DFT results

[PET-OMat-S+D3(BJ) (machine-learned potential)] Al6TeO12 [R-3]: second-order elastic constant C44 = 145.7 GPa, Poisson's ratio ν_H in the Hill approximation = 0.278, longitudinal wave speed c_L in a polycrystal = 9.003 km/s, transverse sound velocity v_t of the polycrystalline aggregate = 4.995 km/s, Debye temperature Θ_D from the average sound velocity = 791.0 K
[HSE] In2Ga2SSe3, two-dimensional structure (remark: doubtful): CBM depth below vacuum = 4.2 eV
[GGA-PBE] Ga3PSb2 [I4/mmm], on the lattice of In3PSb2: mean distance to the closest neighbouring atom = 2.606 angstrom, average distance from the Ga site to its 6 nearest neighbors = 2.994 angstrom
[DFT-LDA] TaNb3N4 [P3m1]: density of states N(E) averaged over approximately E_F ± 0.2 eV = 0.555 states/eV per atom
[GGA-PBEsol] α-Bi2O3, +3% biaxial strain in the (010) plane: orientationally averaged effective hole mass (harmonic average) = 1.200 mₑ, strain-induced change in total energy = 11.40 meV per atom, avg. in-plane stress (+ = tension) = 3.780 GPa
[GGA-PBE] GaAlN2 [P3m1], +3.6% uniaxial strain along [1-100], other dimensions held: computed band gap = 2.3 eV
[GGA-PBE] Na3RbF4 [Cmmm], Imma order with 42% unlike pairs: energy relative to the ordered Cmmm structure = -0.004 meV per atom
[SevenNet-l3i5+D3(BJ) (machine-learned potential)] Cu2InGaO4 [P-6m2], -0.75% uniaxial strain along [0001] (remark: without LO-TO splitting): maximum zone-center phonon frequency (no LO-TO splitting) = 722 cm-1